First-principles data

Task: estimate the r²SCAN result for orthorhombic NbTaN2 (Imm2).
Answer: volume per atom 11 Å3/atom

Q: What does r²SCAN give for orthorhombic Al2MgSiC3 (Pmmn)?
A: The volume per atom is 11 Å3/atom.

Task: estimate the r²SCAN result for cubic Rh2ZnSe4 (Fd-3m).
Answer: volume per atom 20 Å3/atom

Task: estimate the r2SCAN+U+rVV10 result for LiCa2Mg12Ni4AlO20 (C2/m).
Answer: volume per atom 10 Å3/atom